Simulation summary

DFT (LDA) predicts that tetragonal TaLuO$_{4}$ in P-4m2 (remark: doubtful) has an electron effective mass of 0.62 m₀.
DFT-PBE predicts that Ru2FePb in Fm-3m has an E$_{f}$ of 0.38 eV atom⁻¹.
WC predicts that rhombohedral Ni$_{3}$Pd$_{4}$ in R-3m (+3% biaxial strain in the (0001) plane) has a DOS within ~0.2 eV of E$_{F}$ of 1.595 states/eV per atom, an electron spin polarization in an energy window around E$_{F}$ of -73.20 % and a largest on-site spin moment of 0.918 μ_B.
PBE+D3(BJ) predicts that HfMo2ReS8 in P3m1 (-4.5% uniaxial strain along [0001]) has a magnetization M of 0.03 μ_B/atom.